We ran HSE on GaAlSTeSe in P1 (P1 configuration, 43% heteroatomic pairs) and found that its enthalpy of formation is -0.75 eV atom⁻¹. We ran rSCAN on Zn4BiSe2Cl in I4/mmm (remark: doubtful: it includes the strain energy of another functional's geometry) and found that its enthalpy of formation is -0.32 eV atom⁻¹.